Computed values

Q: What does PET-OMAD-S (machine-learned potential) give for AlB2N3 (Imm2, no. 44) (at p = 6 GPa)?
A: The mean lattice thermal conductivity at 300 K is 150.4 W/(m K) and the mean lattice thermal conductivity at 300 K with a single isotope of each element is 158.7 W/(m K).

Task: estimate the PET-MAD-S 1.6 (machine-learned potential) result for ScGaN2 (Pmc21).
Answer: mean lattice thermal conductivity at 300 K 42.47 W/(m K) and mean lattice thermal conductivity at 300 K with a single isotope of each element 43.45 W/(m K)